{"compound": "a-InGaZnO4 model prepared by cooling at 270 K/ps", "system": "O atom (bonded to 2 In, 1 Ga and 1 Zn at 1.86 to 2.30 Å), non-defective cell, melt-quench realization 5", "method": "DFT-r2SCAN", "remark": "such values missed their lab check; a learned potential made the glass", "quadrupole coupling C_Q of ¹⁷O [MHz]": -2.00, "field-gradient asymmetry η": 0.60}